First-principles data

CaF2(111) (Fm-3m)/BeO2H2(001) (P2_12_12_1) | r2SCAN+rVV10 with HSE06 band edges | valence band offset of CaF2 with respect to BeO2H2 -2.13 eV | conduction band offset of CaF2 with respect to BeO2H2 -0.245 eV
ZnS(110) (F-43m)/SrZnF4(001) (I4_1/a), fit 2 | r2SCAN+rVV10 with HSE06 band edges | valence band offset of ZnS with respect to SrZnF4 3.92 eV | conduction band offset of ZnS with respect to SrZnF4 -0.332 eV